First-principles data

When BaCaHf2O6 (Imm2) (on the lattice of SrCaHf2O6) is calculated with GW (G₀W₀@PBEsol), the calculated band gap is 5.82 eV.

We ran r²SCAN+D3(BJ) on CsLiSe (P-6m2) (remark: doubtful: it includes the strain energy of another functional's geometry) and found that its formation energy is -1.34 eV per atom.